Formula & Symmetry & System & Functional & Remark & Result \\
\hline
Ga$_{2}$AlPAs$_{2}$ & I$\bar{4}$m2, #119 & uniaxially strained by +3% along [100], zero transverse strain & HSE06 & - & calculated bandgap energy 1.88 eV \\
Al$_{3}$Ni$_{2}$Sr & P6/mmm, #191 & - & MS-B86bl & - & enthalpy of formation -0.36 eV per atom \\
Pb4GeSn3 & Cmm2 & +3.6% uniaxial strain along [001], other dimensions held & r2SCAN & without LO-TO splitting & highest phonon wavenumber at q = 0 (without LO–TO splitting) 179 cm^-1 \\
FrLuSe2 & R-3m & +1.6% biaxial strain in the (10-10) plane & PBEsol & - & total (electronic + ionic) dielectric constant 14.6 \\